Calculated properties

formula	system	functional	length of the new Si-Si bond in the product [Å]
otherwise hydrogen-terminated Si(001) 2x1 surface with rebonded SB-type steps	reaction SiH2Cl* + H* → SiH2* + HCl(g) (elimination from an adsorbed fragment; the group's Cl leaves with the other site's H, and its Si atom bonds to that site) at two neighbouring rebonded atoms at a step's foot (Si-SiH2Cl and Si-H), 4.73 nm² cell	r2SCAN+rVV10	2.41